According to mBEEF, the (010) surface of intermetallic Au2Zn3 (#43) (13.2 Å slab) has an E_vac − EF of 4.6 eV. According to vdW-DF3-opt1, the (100) surface of ZrCoBC (#129) (8.4 Å slab) has an E_vac − EF of 4.5 eV. At the BLYP level, the (100) surface of intermetallic PdIn2 (#140) (6.5 Å slab) shows an E_vac − EF of 3.7 eV. At the r2SCAN+rVV10 level, the (100) surface of intermetallic NbRuNiAl (#119) (8.0 Å slab) shows an E_vac − EF of 4.4 eV. At the GGA-PBEsol level, the (001) surface of NaCl-type ScAs (8.1 Å slab) shows an E_vac − EF of 4.2 eV. According to GGA-PBEsol, the (100) surface of nickel silicide (NiSi) (#59) (8.8 Å slab) has an E_vac − EF of 4.8 eV. Measurements on NiSi (Pnma) find a work function of 4.7 eV. According to HSE06 hybrid DFT, the (010) surface of Nb3CN2 (#4) (15.6 Å slab) has an E_vac − EF of 3.4 eV. At the BEEF-vdW level, the (010) surface of intermetallic Pt5Al (#65) (17.5 Å slab) shows an E_vac − EF of 5.6 eV. According to HSE06 hybrid DFT, the (101) surface of AgCuGa4 (P4/mmm) (10.2 Å film) has an E_vac − EF of 4.2 eV. At the GGA-PBEsol level, a (110) film of Ba4Mg5Y (about 12 Å thick (on the ordered crystal's own axes), with Sr for the outermost Ba) shows an E_vac − EF of 2.9 eV. At the mBEEF level, the (110) surface of intermetallic MgPtPdAl (#216) (17.4 Å slab) shows an E_vac − EF of 4.6 eV. According to r2SCAN+D3(BJ)+SOC, the (010) surface of intermetallic Pt5In (#65) (17.9 Å slab) has an E_vac − EF of 5.5 eV. At the r2SCAN+D3(BJ) level, a sheet of titanium tin selenide (TiSnSe4) (#12) (N = 2 layers) shows an E_vac − EF of 6.0 eV. At the HSEsol level, the (0001) surface of Au3In3Sb (R-3) (11.2 Å film) shows an E_vac − EF of 4.3 eV. At the HSEsol level, the (001) surface of NiV2S4 (C2/m) (10.4 Å film) shows an E_vac − EF of 5.3 eV. According to DFT-LDA, the (101) surface of zirconium gold arsenide (Zr4AuAs) (#124) (6.3 Å slab) has an E_vac − EF of 3.4 eV.